When a cubic TiIr3(110)/cubic CdF2(110) stack is calculated with r²SCAN+rVV10, the minimum distance across the interface d_min is 1.87 angstrom and the interface dipole is -0.928 eV.

We ran r²SCAN+rVV10 on a trigonal Ta2N(10-10)/trigonal GaPO4(10-10) stack and found that its minimum distance across the interface d_min is 2.15 angstrom.

We ran r²SCAN+rVV10 on a cubic ZrMo2(111)/rhombohedral GaF3(01-12) stack and found that its minimum distance across the interface d_min is 2.23 angstrom and its interface dipole is -2.79 eV.

When F-43m ZnS(110) on C2/c ZnSiO3(100) is calculated with r²SCAN+rVV10, the minimum distance across the interface d_min is 1.96 angstrom.

We ran r²SCAN+rVV10 on a hexagonal MnAs(10-10)/orthorhombic Sb2S3(100) stack and found that its minimum distance across the interface d_min is 2.52 angstrom and its interface dipole is 0.503 eV.

When R-3m Ti8C5(0001) on P63mc AlN(0001)A, fit 2 is calculated with r²SCAN+rVV10, the minimum distance across the interface d_min is 1.95 angstrom and the interface dipole is -0.683 eV.

When a W(110) [Im-3m]/monoclinic SrGa4O7(001) stack is calculated with r²SCAN+rVV10, the minimum distance across the interface d_min is 2.03 angstrom and the interface dipole is 1.32 eV.

When a cubic Co(111)/hexagonal BN(0001) stack is calculated with r²SCAN+rVV10, the minimum distance across the interface d_min is 2.16 angstrom and the interface dipole is 1.70 eV.

When a cubic NiAl(110)/tetragonal SnO2(100) stack is calculated with r²SCAN+rVV10, the minimum distance across the interface d_min is 1.80 angstrom and the interface dipole is -0.951 eV.

When a hexagonal Tl(10-10)/rhombohedral CdCl2(0001) stack, lattice match 2 is calculated with r²SCAN+rVV10, the minimum distance across the interface d_min is 3.55 angstrom and the interface dipole is -0.393 eV.

When a hexagonal Ti(0001)/cubic BAs(111)B stack is calculated with r²SCAN+rVV10, the minimum distance across the interface d_min is 2.14 angstrom and the interface dipole is 0.113 eV.

We ran r²SCAN+rVV10 on a cubic FeRh(100)/cubic CaO(100) stack and found that its minimum distance across the interface d_min is 2.26 angstrom and its interface dipole is 1.94 eV.

We ran r²SCAN+rVV10 on an orthorhombic Cu3Sn(001)/trigonal SrZn2P2(10-11) stack and found that its minimum distance across the interface d_min is 2.49 angstrom and its interface dipole is 0.863 eV.

When a cubic ErSb(100)/cubic SrSe(100) stack is calculated with r²SCAN+rVV10, the minimum distance across the interface d_min is 3.01 angstrom and the interface dipole is 1.51 eV.

We ran r²SCAN+rVV10 on Pbcn Mo2C(101) on P42/mnm TiO2(100), fit 3 and found that its minimum distance across the interface d_min is 2.04 angstrom and its interface dipole is -1.43 eV.

When a cubic Nb3Pt(110)/trigonal Mg3Nb6O11(11-20) stack is calculated with r²SCAN+rVV10, the minimum distance across the interface d_min is 2.04 angstrom and the interface dipole is 0.739 eV.